1. Si, iron–zinc complex (Feᵢ–Zn_Si), charge -1, spin 3/2, about C3v symmetry, nucleus: Fe with 1 Zn at 2.46 Å and 9 Si at 2.46 to 2.81 Å, part of the defect and with the most spin: HSE06 (remark: transition-metal guests' couplings missed their lab check; the orbital term is left out, and may be large) principal value of A(⁵⁷Fe) closest to zero -7.04 MHz, intermediate-magnitude eigenvalue of the iron-57 hyperfine A-tensor -17.5 MHz, largest-magnitude principal value of the ⁵⁷Fe hyperfine tensor -17.5 MHz, core spin-polarisation part of the isotropic HFCC a_iso of ⁵⁷Fe -30.4 MHz
2. ZnInGaO₄ in R3m, #160, lithium on the gallium site (Li_Ga): HSE06 (remark: a charge may not be stable; the carriers may be the host's own) most positive thermodynamically stable charge state 2 e
3. t-HfO₂:Eu (P42/nmc) with 6.25% Eu on the cation sublattice and 1.56% charge-compensating V_O on the O sublattice, relaxed lattice parameters and positions (zero stress), one Hf₃₀Eu₂O₆₃ SQS, no configurational averaging: r²SCAN+rVV10 (remark: the tetragonal cell is distorted, and is tetragonal only on average) average Bader charge of Eu 2.23 e, average Bader charge of Hf 2.73 e, average Bader charge of O -1.37 e
4. gaseous SiCl, name: chlorosilylidyne radical: ωB97X-D3(BJ) q_Hirshfeld(Si) 0.14 e, q_Hirshfeld(Cl) -0.14 e, Si Hirshfeld spin population 0.89, Cl Hirshfeld spin population 0.11
5. hydroxylated m-HfO₂(1̄11) surface (OH coverage: 2.3 nm⁻² terminal, 2.3 nm⁻² bridging), band of the O-H stretch of OH bonded to Hf (one mode per cell) at the reacting site before the step O-H* + SiMe2(NMe2)2 → O-SiMe2(NMe2)* + HNMe2, 1.3 nm² surface cell: rev-vdW-DF2 (remark: not checked against measurements) absolute IR intensity A per cell (E-field perpendicular to the surface) 12 km/mol
6. Zn_3 cluster on the clean Ti-terminated TiN(111) surface, lowest-energy isomer identified, without surface reaction: RPBE (remark: the same calculation in r2SCAN+rVV10 missed its lab check; the program warned about an electronic state; the slab's magnetism may be an artefact) energy to remove one atom from the cluster as an isolated adatom 0.15 eV
7. rhombohedral Sb₂Te₃ in R3̄m, #166, nitrogen on the tellurium site (N_Te), Wyckoff 6c, CN = 3 (Sb), d_avg = 3.00 Å, growth conditions minimizing the formation energy, with μ_N − μ_N(element) = -1.03 eV and μ_Te − μ_Te(element) = -0.22 eV: r²SCAN+rVV10 with HSE06 band edges (remark: an unsure finite-size correction; not checked against measurements) ΔEf(q = -1) with the Fermi energy at the VBM 3.01 eV, defect formation energy E^f for a mid-gap Fermi level 2.79 eV
8. a single Cu adatom on Cu(111) with a quarter monolayer of O: RPBE (remark: the same calculation in r2SCAN+rVV10 missed its lab check on metal adatoms; the added element's arrangement is assumed) adatom adsorption energy, E_ads = E(slab+atom) − E(slab) − E(atom) -2.565 eV
9. CHOH(a) → CH(a) + OH(a) on the cobalt (0001) surface: r²SCAN+rVV10//rev-vdW-DF2 (remark: not checked against measurements) reaction energy relative to isolated adsorbed species, without coadsorbate interactions -1.18 eV
10. reaction Al(CH3CH(CH2)CH3)2(CH3)* → Al(CH3CH(CH2)CH3)(CH3)* + CH3CH(CH2)CH3* on Al-terminated Al3Ta(110): harmonic transition-state theory on rev-vdW-DF2 (remark: this method missed its lab check on barriers; a bond is so stretched that an adsorbate may be little more than its pieces; the saddle has no imaginary mode on a rigid slab; the path may not begin at the reactant's pose) log₁₀ of the forward rate constant kf (s⁻¹) at 200 °C 8.6, log₁₀ of the forward rate constant kf (s⁻¹) at 300 °C 9.2, log₁₀ of the forward rate constant kf (s⁻¹) at 400 °C 9.7
11. Ga₂O₃ in the amorphous state, O atom (bonded to 3 Ga; 2.73 Å from the defect) at an O vacancy holding two H (charge +2; as one H on metal and a hydroxyl; the missing O was bonded to 3 Ga; nearest metals Ga at 1.8 Å, Ga at 1.9 Å, Ga at 2.4 Å, Ga at 3.1 Å and Ga at 3.5 Å): r²SCAN (remark: not checked against measurements; a learned potential made the glass; without the cell's charged background, about 0.2 eV higher per unit of positive charge; with the core hole its sign may differ) O 1s binding energy shift in the initial-state approximation, relative to the O mean in the pristine film -0.10 eV, initial-state O 1s core-level binding energy shift relative to the same atom in the defect-free structure 0.06 eV
12. low-cristobalite SiO₂(101) with 4.9 single silanol groups per square nanometre, reaction O-GaMe2* + NH3 → O-GaMe(NH2)* + CH4 (co-reactant's ligand exchange; following O-H* + GaMe3 → O-GaMe2* + CH4; the grafted Ga is bonded to one O and one OH of the surface), 1.63 nm² supercell: transition-state theory on ωB97M-V//r²SCAN+rVV10 (remark: r2SCAN+rVV10 missed its lab check on barriers) base-10 logarithm of the rate constant (s⁻¹) at 400 °C, with the adsorbed state as the initial state 0.9
13. atomic H adsorbed on Ru(0001) precovered with 12.6 O per nm², 1.59 nm² cell: rev-vdW-DF2 (remark: this method missed its lab check on clean surfaces; the clean surface's cell may differ in width) change in adsorption energy relative to the clean surface (positive = weaker binding) 0.51 eV
14. O vacancy near the interface of SiO₂ on the polar faces of 4H-SiC, 0.9 Å into the amorphous SiO2 from interface 1, the Si face, (0001), of 4H-SiC against SiO2, total charge 0, reaction: Si-Si + H2O → Si-OH + H-Si: RPBE (remark: one path at one site in one model; the bonds that change differ from those named; an end point may not be fully relaxed; more than one step, with one saddle converged; not checked against measurements) forward reaction barrier 2.39 eV, Ea,rev 2.21 eV
15. HfCl4 adsorbed on Si0.5Ge0.5(100)-(2×1), with one Cl on each dimer atom, coverage 0.82 per nm², intact: ωB97M-V//r²SCAN+rVV10 (remark: not checked against measurements; one random arrangement of the alloy) adsorption energy, negative when adsorption is favourable -0.40 eV
16. gas-phase reaction InMe2(SiH3) → InMe(SiH3) + Me: a collision-limit estimate on ωB97M(2)//PBE0-D3(BJ) (remark: not checked against measurements) log10 of the upper limit to the high-pressure-limit rate constant (s⁻¹) at 200 °C -12.1, log10 of the upper limit to the high-pressure-limit rate constant (s⁻¹) at 300 °C -6.9, log10 of the upper limit to the high-pressure-limit rate constant (s⁻¹) at 400 °C -3.3